DFT results

orthorhombic ordered Ta0.5Nb0.5P (space group Imm2) by DFT-PBE -> maximum first-shell Nb–neighbour separation r_max 2.544 angstrom
orthorhombic Nb3MoO8 (space group Cmmm) by DFT-r2SCAN -> maximum first-shell Nb–neighbour separation r_max 2.115 angstrom
TiNbCu2 (space group Pmm2), at 8 GPa by DFT-PBE -> maximum first-shell Nb–neighbour separation r_max 2.777 angstrom, relative volume change -5.309 %
KLiNb2O6 (space group C2), +1.6% biaxial strain in the (001) plane by DFT-r2SCAN -> maximum first-shell Nb–neighbour separation r_max 2.116 angstrom
orthorhombic NbMo (space group Cmmm), biaxial ε_∥ = +3%, (100) plane by DFT-PBEsol -> maximum first-shell Nb–neighbour separation r_max 2.815 angstrom, lattice strain Δd/d_0 of the (100) planes -2.199 %
orthorhombic ordered Nb0.75Ta0.25O2 (space group C222), biaxial ε_∥ = -2%, (100) plane by DFT-r2SCAN -> maximum first-shell Nb–neighbour separation r_max 2.201 angstrom, lattice strain Δd/d_0 of the (100) planes 1.512 %
monoclinic TaNbO5 (space group C2/m), -2% uniaxial strain parallel to [010] by DFT-PBE -> maximum first-shell Nb–neighbour separation r_max 2.245 angstrom, average transverse strain 0.455 %
orthorhombic chromium orthoniobate (space group Cmmm), +2.25% uniaxial strain parallel to [010] by DFT-PBE -> maximum first-shell Nb–neighbour separation r_max 2.017 angstrom, average transverse strain -0.303 %
NbZrTi2Si4 (space group Pmmm), +0.8% uniaxial strain along [001] by DFT-PBEsol -> maximum first-shell Nb–neighbour separation r_max 2.997 angstrom, average transverse strain -0.339 %
orthorhombic NbMo3Se8 (space group Pmm2), +3% uniaxial strain parallel to [001] by r²SCAN+D3(BJ) -> maximum first-shell Nb–neighbour separation r_max 2.602 angstrom, average transverse strain -0.598 %
ScNbGa2Sb2 (space group Amm2), +2.4% biaxial strain in the (001) plane by DFT-PBEsol -> maximum first-shell Nb–neighbour separation r_max 2.953 angstrom, lattice strain Δd/d_0 of the (001) planes -1.827 %
Nb4Co7Cu (space group P2/m), +1% uniaxial strain along [001] by DFT-PBE -> maximum first-shell Nb–neighbour separation r_max 2.995 angstrom, average transverse strain -0.322 %
monoclinic TaNb2Se6 (space group C2/m), biaxial ε_∥ = +1.5%, (001) plane by PBE+D3(BJ) -> maximum first-shell Nb–neighbour separation r_max 2.684 angstrom, lattice strain Δd/d_0 of the (001) planes -0.781 %
orthorhombic HfTaNb2C4 (space group Cmmm) by DFT-r2SCAN -> maximum first-shell Nb–neighbour separation r_max 2.258 angstrom
monoclinic NbWMo2 (space group Pm), biaxial ε_∥ = +3%, (001) plane by DFT-PBE -> maximum first-shell Nb–neighbour separation r_max 2.873 angstrom, lattice strain Δd/d_0 of the (001) planes -2.524 %
orthorhombic Ti2NbCo9 (space group Cmmm), +2.4% uniaxial strain parallel to [100] by DFT-r2SCAN -> maximum first-shell Nb–neighbour separation r_max 2.579 angstrom, average transverse strain -0.613 %